DFT results

Formula, Space group, Case, Method, Density of states within about 0.4 eV of the Fermi level [states/eV per atom]
RhPd7, Fm-3m, "neutral missing palladium atom (V_Pd) (next to 12 Pd), 32 atoms per supercell", HSE03, 1.262